When Li4HgCdSn2S8 [P-4] is calculated with HSE06, the computed band gap E_g is 3.0 eV.
We ran r2SCAN+rVV10 on Sn3I4Br2 [Fddd] and found that its ΔE_f is -0.6 eV atom⁻¹.